PBEsol run on Ta3Mo2Fe [P4/mmm, tetragonal], (101) surface, 9.0 Å thin film finished: E_vac − EF = 3.72 eV
PBEsol run on Co3PdNi2 [P-6m2, hexagonal], (11-20) surface, 7.6 Å thin film finished: E_vac − EF = 4.62 eV
r2SCAN+rVV10 run on BaCoO3 [Cmcm, orthorhombic], (100) surface, 8.5 Å thin film finished: E_vac − EF = 4.83 eV
LDA run on Ti6NO [P-31c, trigonal], (10-10) surface, 8.9 Å thin film finished: E_vac − EF = 2.74 eV
HSE06 run on HfTi2N2 [Immm, orthorhombic], (010) surface, 4.1 Å thin film finished: E_vac − EF = 2.80 eV
PBEsol run on HgZnO2 [R-3m, rhombohedral], (10-10) surface, 4.6 Å thin film finished: E_vac − EF = 4.84 eV
BEEF-vdW run on SrCu2In5 [C2/m], (001) surface, 12.1 Å film finished: E_vac − EF = 4.32 eV
r2SCAN+SOC run on Ir4Cu [I4/m, tetragonal], (101) surface, 12.8 Å thin film finished: E_vac − EF = 4.90 eV
r2SCAN run on CaScSe2 [P4/nmm], (100) surface, 7.9 Å film finished: E_vac − EF = 2.71 eV
r2SCAN run on SrCa2Al, slab model of the (110) surface, around 8 Å in thickness, indices relative to the ordered structure's axes finished: E_vac − EF = 2.91 eV
v2-sregTM run on CoAl5 [P-3m1, trigonal], (10-10) surface, 9.7 Å thin film finished: E_vac − EF = 4.19 eV
SCAN+rVV10 run on Ni5SiSe2, 2D slab finished: E_vac − EF = 4.79 eV
rev-vdW-DF2 run on MgAg2Cu [Fm-3m], (110) surface, 6.7 Å film (remark: doubtful: the k-mesh, or the interpolation on it, may be too coarse) finished: E_vac − EF = 4.42 eV
rVV10 run on ZrPt2Se4Te2 [Cm, monoclinic], 2D slab, N = 2 layers (remark: doubtful) finished: E_vac − EF = 5.04 eV
r2SCAN run on MgAg3Zn3, slab model of the (0001) surface, thickness t ≈ 9 Å (ordered-cell indices), Hg substitution at the outermost Ag sites finished: E_vac − EF = 4.29 eV
r2SCAN run on W2Mo13 [P-1], (100) surface, 10.2 Å film finished: E_vac − EF = 3.94 eV
v2-sregTM run on Pd8SbP2 [C2/m, monoclinic], (100) surface, 7.1 Å thin film finished: E_vac − EF = 4.70 eV
MVS run on BaMgAuGa2 [Imm2, orthorhombic], (100) surface, 8.9 Å thin film finished: E_vac − EF = 3.52 eV
PBEsol run on RhCoCu2Al6 [P3m1, trigonal], (11-20) surface, 8.1 Å thin film finished: E_vac − EF = 4.68 eV
r2SCAN run on Ti2Pt3 [Cmcm, orthorhombic], (010) surface, 4.7 Å thin film finished: E_vac − EF = 4.55 eV
r2SCAN run on Hf2VPt [P4/mmm, tetragonal], (110) surface, 6.9 Å thin film finished: E_vac − EF = 4.05 eV
MS-PBEl run on WPd3 [Pmmn, orthorhombic], (100) surface, 4.5 Å thin film finished: E_vac − EF = 4.98 eV
r2SCAN run on Y3C [R-3m, rhombohedral], (11-20) surface, 8.9 Å thin film finished: E_vac − EF = 2.94 eV
r2SCAN+rVV10 run on ScInAl2N4 [C2/m], (010) surface, 4.6 Å film finished: E_vac − EF = 4.25 eV